Q: What does r²SCAN give for Pt12Zn3Ga (P4/mmm)?
A: The imaginary part of the interband dielectric function at 0.5 eV is 61, the imaginary part of the interband dielectric function at 0.75 eV is 39, the imaginary part of the interband dielectric function at 1 eV is 36, the imaginary part of the interband dielectric function at 1.25 eV is 32, the imaginary part of the interband dielectric function at 1.5 eV is 29 and the imaginary part of the interband dielectric function at 2 eV is 32.

Task: estimate the r²SCAN result for Ca2Rh5Si4 (Fmmm).
Answer: imaginary part of the interband dielectric function at 3 eV 8.3 and imaginary part of the interband dielectric function at 5 eV 6.2